Al4Cu2Pt (Cmmm) by r2SCAN => bulk modulus 142 GPa
Lu3LaS8 (P1) by PBEsol => bulk modulus 76 GPa